{"formula": "2H-MoS2 (P63/mmc) with N on 1.56% of the S sites (5.8×10²⁰ cm⁻³)", "case": "bulk layered crystal, periodic array of neutral dopants, at the undoped r2SCAN+rVV10 lattice, no spin-orbit coupling", "xc": "r²SCAN on r²SCAN+rVV10 geometries", "remark": "the same calculation in HSE06 missed its lab check", "calculated change in E_g with doping (host-like valence edge to host-like conduction edge) [eV]": -0.087}
{"formula": "F-doped cubic SrTiO₃ (Pm-3m) with 2.08% of the O sites substituted (1.0×10²¹ cm⁻³)", "case": "without spin-orbit coupling, periodic arrangement of neutral dopant atoms, undoped bulk r2SCAN cell dimensions", "xc": "r²SCAN", "remark": "the same calculation in HSE06 missed its lab check; forms that distort the whole host were lower", "calculated change in E_g with doping (host-like valence edge to host-like conduction edge) [eV]": 0.137}